Simulation summary

At the PBEsol level, ThSbS (space group No. 129) shows a density of states within about 0.2 eV of the Fermi energy of 0.452 states/eV per atom, a modulus of rigidity (Hill average) of 49.28 GPa, a Young's modulus (Voigt–Reuss–Hill average) of 125.8 GPa, an elastic modulus C11 of 145.4 GPa, an elastic modulus C12 of 93.13 GPa and an elastic modulus C13 of 47.00 GPa.